Ag$_2$Cu$_2$Al (space group No. 160) was studied in BLYP, where its calculated energy band gap equals 0.00 eV.
Li$_8$GeO$_6$ (space group No. 148) (-0.8% equibiaxial strain in (0001)) was studied in GGA-PBE, where its calculated energy band gap equals 4.34 eV.
zincblende gallium phosphide (space group No. 216) was studied in HSE06@PBE, where its calculated energy band gap equals 2.31 eV. In experiments on it, the band gap is 2.24 eV (300 K).
P$_2$MoO$_8$ (space group No. 58) was studied in HSE06@PBE, where its calculated energy band gap equals 2.86 eV.